DFT results

RuAu3 (space group Pm-3m) by DFT (PBEsol) => compression modulus 203 GPa
Al₄InCuY (space group P4/mmm) by DFT (PBEsol) => compression modulus 81 GPa